r²SCAN gives a neutral missing hafnium atom in cubic Hf₂Ru₆C (Fm3̄m, no. 225) (36-atom cell, from the pure elements) a formation energy of 6.00 eV. HISS gives hexagonal ScPd₆Ge₂ (P6̄2m, no. 189) a calculated VBM–CBM gap of 0.00 eV.